DFT results

DFT (r2SCAN) predicts that Th diffusion along the Ir(111)/Ti-terminated TiN(111) coincidence interface (matched at 16:13 surface cells, rotated by 13.9°, TiN strained by 0.8% and 0.8%) (remark: this method missed its lab check; an idealized interface) has an energy penalty for substitutional occupancy by Th relative to its most stable state there of 0.00 eV and an energy of substitutional Th paired with an Ir-site vacancy, relative to the lowest-energy Th state there of 0.14 eV.